Computed values

tetragonal MoSi₂ (I4/mmm), La on the Mo site (La_Mo) / PBEsol on r2SCAN geometries (remark: not checked against measurements; may not be converged with the cell's size) / solution energy (against bulk La and bulk Mo): 6.59 eV
bare monoclinic ZrO2(001), ordered monolayer of the carboxylic acid C9H18O2 (R-COOH → RCOO* + H*, R = octyl, H* on a surface anion), 2.48 molecules per nm², 2 per cell / optB88-vdW on rev-vdW-DF2 geometries (remark: this kind of calculation missed its lab check; such changes were mostly too negative; the surface may rebuild to a lower form; includes a rearrangement of the surface) / change in work function on coating (the step in the vacuum level, with no band bending): -1.42 eV
4H-SiC (P63mc), Sc on Si's site next to interstitial F, 4H polytype, charge -1, spin 1/2, on the quasi-cubic site of Si, about C1 symmetry, nucleus: Sc with 1 F at 2.11 Å and 4 C at 2.11 to 2.26 Å, part of the defect, 2.26 Å from the atom with the most spin / PBEsol on HSE06 geometries (remark: transition-metal guests' couplings missed their lab check; this charge is never the stable one) / isotropic ⁴⁵Sc hyperfine coupling a: 2.36 MHz / axial ⁴⁵Sc hyperfine coupling b (A∥ = a + 2b): 26.1 MHz
zinc-blende BP (F-43m), interstitial Al, charge +2, 1 unpaired electron, no free-carrier scattering / r2SCAN + T-matrix and Boltzmann transport (remark: this method missed its lab check on dopants that give free carriers; leaves out scattering by the defect's spin or reorientation; the force constants are rough; sensitive to a small gap between the defect's levels) / lattice thermal conductivity at 300 K (1e17 defects/cm³): 472 W/(m K) / lattice thermal conductivity at 300 K (1e18 defects/cm³): 462 W/(m K) / lattice thermal conductivity at 300 K (1e19 defects/cm³): 394 W/(m K) / lattice thermal conductivity at 300 K (1e20 defects/cm³): 220 W/(m K) / lattice thermal conductivity at 300 K (1e21 defects/cm³): 89.8 W/(m K)
InGaZnO4 (R3m) with P on 11.1% of the Zn sites (1.4×10²¹ cm⁻³), crystal with Ga and Zn in separate layers, periodic array of neutral dopants, at the undoped r2SCAN lattice, site symmetry m, no spin-orbit coupling / TASK on r2SCAN geometries (remark: the same calculation in HSE06 missed its lab check; the host is distorted throughout the cell; another form is close in energy, and other methods may prefer it) / computed change in the band gap (undoped host with as many electrons in jellium): -0.034 eV / rise of the absorption edge (undoped host with as many electrons in jellium): 1.243 eV / optical effective mass (undoped host with as many electrons in jellium): 0.473 m_e / unscreened plasma energy (undoped host with as many electrons in jellium): 1.99 eV
CoSi₂(111) without adsorbates, its outer trilayer consisting of one Co plane between two Si planes, Ga atom (bonded to 3 Cl, and to Co of the surface) of intact adsorbed GaCl3, coverage 0.91 per nm² / r2SCAN on r2SCAN+rVV10 geometries (remark: partly dissociated, with a bond stretched by over 18%; at best metastable, as a reacted form is lower) / Bader charge of Ga (ground state): 1.07 e / Bader charge of Ga (with the core hole, counting its charge): 1.12 e / adsorbate's gain of Bader electrons with the core hole (which overstates the charge transfer): 0.85
β-Ga₂O₃ (C2/m), S on the O site (S_O), charge 0, at a 3-fold site of O, Cs symmetry, atom: the defect's S, with 3 Ga as neighbours / PBEsol at r2SCAN's lattice / single-atom (Einstein) wavenumber (stiffest axis, with all other atoms held): 432 cm-1
hydroxylated monoclinic-HfO₂(1̄11) carrying 2.3 terminal and 2.3 bridging OH/nm², recoil ejection of OH from the surface, kick along the outward normal to the group OH as a whole, which has 2 O-Hf bonds to the surface and whose O lies 1.22 Å below the highest atom, 1.31 nm² cell at 0 K / HSE06 on r2SCAN geometries (remark: not checked against measurements) / frozen-atom removal energy (to take neutral OH far away with every atom frozen): 6.63 eV
Ge(111), each top Ge atom capped by one Cl, after adsorption of 1.6 Cl nm⁻², removal of one surface atom as GeCl(g), 1.25 nm² cell / r2SCAN+rVV10 (remark: not checked against measurements; a rebuilt layer, which a real surface needn't reach; an upper bound) / removal energy (at the easiest site found, with any ligands taken from the surface): 3.86 eV
bare β-Si₃N₄ (0001) surface, N atom (bonded to 2 C and Si, and to Si of the surface; one of 2 alike) of intact adsorbed SiH(NMe2)3, coverage 0.67 per nm² / PBEsol ΔSCF on r2SCAN+rVV10 geometries (remark: not checked against measurements; the surface is metastable, as it has a lower form; at best metastable, as a reacted form is lower) / core-level N 1s binding-energy shift (relative to N bonded to 2 C and Si in gaseous SiH(NMe2)3): 2.00 eV
gas-phase dissociative ionization e⁻ + GaMe3(thf) → GaMe2(thf) + CH3⁺ + 2 e⁻, thf: tetrahydrofuran / B2GP-PLYP-D3(BJ)//ωB97X-D3(BJ) (remark: not checked against measurements) / thermochemical threshold energy at 0 K: 13.13 eV
the reaction Ru(dmpd)2* → Ru(dmpd)* + dmpd* on Ru(0001) precovered with 7.5 O per nm², 1.59 nm² cell, dmpd: 2,4-dimethylpentadienyl / optB88-vdW//rev-vdW-DF2 (remark: the same calculation in rev-vdW-DF2 missed its lab check on clean surfaces' barriers; the barrier may be far too high, as the path may not begin at the reactant's lowest pose; DFT didn't follow the whole path; the saddle is mainly another motion than the bond's breaking) / activation barrier from the adsorbed reactant: 0.99 eV
SiO₂ on polar 4H-SiC surfaces, C atom (bonded to 1 H at 1.09 Å and 3 Si at 1.85 to 1.86 Å; bonded to the added H; 3.9 Å into the 4H-SiC from the interface at the Si face (0001) of 4H-SiC) at a Si vacancy with added 2 H (charge -1; spin moment 1 μB; 3.4 Å into the 4H-SiC from the interface at the Si face (0001) of 4H-SiC) in a stack / HSE06 ΔSCF (remark: atoms' shifts narrowly missed their lab check; one small model of the interface; the mean of any spin-split line) / core-level C 1s binding-energy shift (relative to the same atom without the defect): -0.52 eV
an extra Co atom in amorphous TiSi2O6, charge +1, Fermi level at mid-gap, mean over cells' lowest sites / DD-PBE0 on r2SCAN geometries (remark: not checked against measurements; a learned potential made the glass; charge or spin leaves the guest in some cells; the glass settled further in some cells; this method may prefer other sites) / solution energy (against a free Co atom): -3.62 eV
non-crystalline In–Ga–Zn oxide with [In]:[Ga]:[Zn] = 1:2:1, O atom (bonded to 1 In, 2 Ga and 1 Zn; 3.51 Å from the defect) at an O vacancy (charge 0; the missing O was bonded to 1 In and 2 Zn; nearest metals Zn at 1.6 Å, In at 1.6 Å, Zn at 1.9 Å, Ga at 3.4 Å and Ga at 3.6 Å) / LAK on r2SCAN geometries (remark: such values missed their lab check; a learned potential made the glass) / quadrupole coupling C_Q of ¹⁷O: -2.86 MHz
gaseous CoMe(CO)3, name: tricarbonyl(methyl)cobalt / binary-encounter-Bethe (BEB) theory on G0W0 levels//ωB97X-D3(BJ) (remark: not checked against measurements; a ground state's spin is unsure) / total electron-impact ionization cross section at 50 eV: 14.5 Å² / total electron-impact ionization cross section at 70 eV: 16.1 Å² / total electron-impact ionization cross section at 100 eV: 16.5 Å² / total electron-impact ionization cross section at 200 eV: 14.4 Å² / total electron-impact ionization cross section at 500 eV: 9.25 Å² / total electron-impact ionization cross section at 1000 eV: 5.85 Å²
crystalline silicon (Fd-3m) with 3.9×10²⁰ cm⁻³ of indium impurities occupying 0.781% of the lattice sites, periodic array of neutral dopants, at the undoped r2SCAN lattice, no spin-orbit coupling / r2SCAN (remark: the same calculation in HSE06 missed its lab check) / computed change in the band gap (undoped host with as many holes in jellium): 0.008 eV / optical effective mass (undoped host with as many holes in jellium): 0.344 m_e / unscreened plasma energy (undoped host with as many holes in jellium): 1.25 eV
Mo at the fcc Rh Σ9 (114)[11̄0] symmetric tilt GB, one solute atom per 1.23 nm² / r2SCAN (remark: this method missed its lab check) / segregation energy from a substitutional site in bulk Rh (negative if bound) (most stable site): -0.22 eV
low-density amorphous InGaZnO₄ (5.24 g/cm³), In atom (bonded to 4 O; to 5 O without the defect; 2.10 Å from the defect) at an O vacancy with one H 2.3 Å away (charge +1; as H on metal; the missing O was bonded to 1 In, 1 Ga and 1 Zn; the metals nearest to the vacant site are In at 2.1 Å, Zn at 2.4 Å, Ga at 3.3 Å, In at 3.5 Å and Zn at 3.7 Å) / r2SCAN (remark: such values missed their lab check, which had only other elements; a learned potential made the glass; includes a lasting rearrangement of the glass) / quadrupole coupling C_Q of ¹¹⁵In: -256 MHz / field-gradient asymmetry η: 0.59
additional calcium atom in an amorphous Si-rich SiN:H matrix with 13 atomic percent hydrogen, Fermi level at mid-gap / PBEsol on r2SCAN geometries (remark: not checked against measurements; the glass is a bond-switching model; no lower charge was tried) / most stable charge state: 0.00 e
clean MgO(100), W atom (in F5W; bonded to 5 F, and to 2 O of the surface) of the adsorbed product of the step WF6 → WF5* + F*, coverage 0.71 per nm² / r2SCAN ΔSCF on r2SCAN+rVV10 geometries (remark: not checked against measurements; the product may have lower forms; less sure, as electrons probably drifted into a level that the hole pulls down; less sure for a transition metal in a compound) / core-level W 4f7/2 binding-energy shift (relative to W bonded to 6 F in gaseous WF6): -4.90 eV / final-state (screening) part of the W 4f7/2 shift (relative to W bonded to 6 F in gaseous WF6): -1.53 eV
m-phase ZrO₂(010) film between TiN(001) contacts with 5.5 added oxygen atoms per square nanometer, interstitial F (2.1 Å into the monoclinic ZrO2(010) from the electrode's outer plane; nearest its centre are F at 0.0 Å, Ti at 2.1 Å and Zr at 2.2 Å) in a stack / PBEsol on r2SCAN geometries (remark: atoms' shifts narrowly missed their lab check; one small model of the interface; includes a wider rearrangement of the stack) / initial-state O 1s binding-energy shift caused by the defect (one atom 2.7 Å from the defect's centre): 0.26 eV / initial-state N 1s binding-energy shift caused by the defect (one atom 2.8 Å from the defect's centre): -0.09 eV / initial-state Ti 2p binding-energy shift caused by the defect (one atom 2.8 Å from the defect's centre): 0.14 eV / initial-state O 1s binding-energy shift caused by the defect (one atom 3.0 Å from the defect's centre): -0.01 eV / initial-state Zr 3d binding-energy shift caused by the defect (one atom 3.1 Å from the defect's centre): -0.13 eV / initial-state O 1s binding-energy shift caused by the defect (one atom 3.3 Å from the defect's centre): -0.06 eV
cubic AlP, interstitial Ni atom (Niᵢ), neutral / PBEsol (partly with r2SCAN force constants) + T-matrix and Boltzmann transport (remark: the same calculation in r2SCAN missed its lab check) / lattice thermal conductivity at 300 K (1e17 defects/cm³): 82.3 W/(m K) / lattice thermal conductivity at 300 K (1e18 defects/cm³): 80.0 W/(m K) / lattice thermal conductivity at 300 K (1e19 defects/cm³): 70.3 W/(m K) / lattice thermal conductivity at 300 K (1e20 defects/cm³): 44.1 W/(m K) / lattice thermal conductivity at 300 K (1e21 defects/cm³): 17.9 W/(m K)
SiGe (F-43m) with Cd on 1.56% of the Si sites (3.7×10²⁰ cm⁻³), ordered alloy, periodic array of neutral dopants, at the undoped r2SCAN lattice, no spin-orbit coupling / TASK on r2SCAN geometries (remark: not checked against measurements; its carriers are neither clearly free nor bound; the valence band edge is ill-defined) / computed mean energy of the majority-spin impurity band in the gap (above the valence band edge): 0.10 eV / computed bottom of the majority-spin impurity band in the gap (above the valence band edge): 0.01 eV / computed top of the majority-spin impurity band in the gap (above the valence band edge): 0.27 eV / filling of the majority-spin impurity band in the gap: 48 % / share on Cd of the majority-spin impurity band in the gap: 11 % / share on Cd's neighbors of the majority-spin impurity band in the gap: 27 %
diffusion of the interstitial N in bulk NiAl / r2SCAN+rVV10 (remark: the same calculation in r2SCAN missed its lab check) / migration barrier: 0.55 eV
the reaction SiCl4* → SiCl3* + Cl* on Si-terminated TaSi2(10-12) precovered with 17.7 Ta per nm², 1.53 nm² cell / harmonic transition-state theory on RPBE//rev-vdW-DF2 (remark: the surface itself rearranges; an adsorbed state may be short-lived; it may split as it lands; the layer has a lower arrangement that the search missed; the path may rise further; only an estimate, as no saddle converged; may be too fast, as any rise to the separated fragments isn't counted; further bonds break past the saddle; the reactant is unbound in this method, so this means little) / log10 of the forward rate constant in s⁻¹ (200 °C): 11.9 / log10 of the forward rate constant in s⁻¹ (300 °C): 12.0 / log10 of the forward rate constant in s⁻¹ (400 °C): 12.2
tetragonal Nb₄N₃ (I4/mmm), vacancy-assisted Mn migration, on Nb's site, paired with a vacancy of Nb, rich limits set by the pure elements or spontaneous vacancies, ignoring other compounds / RPBE on r2SCAN geometries (remark: the same calculation in r2SCAN missed its lab check; diffusion in real samples may be far faster) / activation energy of diffusion with equilibrium vacancies (Nb-rich): 4.41 eV / activation energy of diffusion with equilibrium vacancies (N-rich): 3.04 eV
an O vacancy near the interface of orthorhombic HfO2(100) on amorphous SiO2, 5.0 Å into the amorphous SiO2 from interface 1, total charge 0, reaction: Si-Si + H2O → Si-OH + H-Si / HISS + transition-state theory with a kT/h prefactor (remark: one path at one site in one model; may include a change elsewhere in the stack; the products have a lower arrangement; not checked against measurements) / log10 of the zero-point-corrected reverse rate per second (at 125 °C): -20.7 / log10 of the zero-point-corrected reverse rate per second (at 400 °C): -6.8
ZrCl₄* + AlI₃* → AlClI₃* + ZrCl₃* over Al-terminated ZrAl₃(110) in the D0_23 structure / harmonic transition-state theory on optB88-vdW//rev-vdW-DF2 (remark: the same calculation in rev-vdW-DF2 missed its lab check on barriers; a lower path, on which other bonds change too, may exist; a much lower path may exist; further bonds break past the saddle) / log10 of the forward rate constant in s⁻¹ (200 °C, per site at unit coverages): -9.0 / log10 of the forward rate constant in s⁻¹ (300 °C, per site at unit coverages): -5.1 / log10 of the forward rate constant in s⁻¹ (400 °C, per site at unit coverages): -2.3 / log10 of the backward rate constant in s⁻¹ (300 °C, per site at unit coverages): 6.9
orthorhombic IrSi (Pnma), vacancy-assisted Bi migration, on Si's site, paired with a vacancy of Si, axes b < a < c / RPBE on r2SCAN geometries (remark: not checked against measurements; an upper bound; activation energies built on it missed their lab check) / migration barrier (along [010]): 1.49 eV / upper bound on the migration barrier (in all three dimensions): 3.08 eV / top of the highest hop in which the guest moves (above the lowest guest-vacancy pair): 0.97 eV
TiN(111), with a full layer of NH in the places of the next N, surface N atom (bonded to 2 H and 3 Ti; donating 2 H bonds to N; 0.2 Å above the adsorbate-free surface's top heavy atom) beside intact adsorbed CO, coverage 1.08 per nm² / PBEsol ΔSCF on r2SCAN+rVV10 geometries (remark: its lab check passed, but had no case like this; an idealized termination; a bond of the surface opens) / core-level N 1s binding energy (from the Fermi level, calibrated to one measured line): 398.40 eV / core-level N 1s binding-energy shift (relative to the substrate's own line): 0.96 eV
cubic HfN (Fm3̄m), vacancy-assisted Mg migration, on Hf's site, paired with a vacancy of Hf / RPBE on r2SCAN geometries (remark: not checked against measurements; activation energies built on it missed their lab check) / migration barrier (in all three dimensions): 4.10 eV / top of the highest hop in which the guest moves (above the lowest guest-vacancy pair): 2.22 eV